Simulation summary

[DFT-r2SCAN] cubic Fe4Nb3ZrSb4 (#215): density = 8.38 g/cm³, energy above competing phases = 45 meV/atom, cohesive energy = 4.77 eV/atom, states at Fermi level = 0.35 per eV per atom